Computed values

[r²SCAN] MgMn5S8 (I-4m2): V_zz at the Mg nucleus = 0.55 ×10²¹ V/m², Mg quadrupolar asymmetry parameter η_Q = 0.11, magnitude of C_Q(Mg) = 2.66 MHz, max. NQR freq. (Mg) = 0.797 MHz
[r2SCAN+U] Pu3Cl3F5 (P-62m): V_zz at the Cl nucleus = 5.41 ×10²¹ V/m², Cl quadrupolar asymmetry parameter η_Q = 0.08, magnitude of C_Q(Cl) = 10.7 MHz, max. NQR freq. (Cl) = 5.35 MHz
[r²SCAN] potassium strontium hafnium hydride (K2SrHfH8) (I-4): V_zz at the Sr nucleus = 3.33 ×10²¹ V/m², Sr quadrupolar asymmetry parameter η_Q = 0.00, magnitude of C_Q(Sr) = 24.6 MHz, max. NQR freq. (Sr) = 4.09 MHz, V_zz at the Hf nucleus = -21.0 ×10²¹ V/m², Hf quadrupolar asymmetry parameter η_Q = 0.00
[r²SCAN] Zr2TaCu6 intermetallic (P6/mmm): V_zz at the Zr nucleus = 12.4 ×10²¹ V/m², Zr quadrupolar asymmetry parameter η_Q = 0.00, magnitude of C_Q(Zr) = 52.6 MHz, max. NQR freq. (Zr) = 15.8 MHz, V_zz at the Ta nucleus = 3.62 ×10²¹ V/m², Ta quadrupolar asymmetry parameter η_Q = 0.00
[r²SCAN] bismuth copper sulfide (Bi5CuS8) (C2): V_zz at the Cu nucleus = 1.89 ×10²¹ V/m², Cu quadrupolar asymmetry parameter η_Q = 0.45, magnitude of C_Q(Cu) = 10.1 MHz, max. NQR freq. (Cu) = 5.20 MHz
[r²SCAN] barium lanthanum neptunium nitride (Ba2La3NpN6) (C2/m): V_zz at the Ba nucleus = 11.2 ×10²¹ V/m², Ba quadrupolar asymmetry parameter η_Q = 0.49, magnitude of C_Q(Ba) = 63.9 MHz, max. NQR freq. (Ba) = 33.2 MHz
[r²SCAN] Sn2P2O12S (Cc): V_zz at the S nucleus = 1.29 ×10²¹ V/m², S quadrupolar asymmetry parameter η_Q = 0.23, magnitude of C_Q(S) = 2.16 MHz, max. NQR freq. (S) = 1.09 MHz
[r2SCAN+U] SrFe3(P2O7)2 (P21/c): V_zz at the Sr nucleus = -3.89 ×10²¹ V/m², Sr quadrupolar asymmetry parameter η_Q = 0.54, magnitude of C_Q(Sr) = 28.7 MHz, max. NQR freq. (Sr) = 4.66 MHz